DFT results

| Formula | Space group | Method | Remark | Enthalpy of mixing ΔH_mix from the P4/nmm end members CoNiP and CoNiAs [meV atom⁻¹] |
|---|---|---|---|---|
| orthorhombic Co2Ni2AsP | #74 | DFT-HSE06 | doubtful: the cell and its end members may not have kept one structure | 12.58 |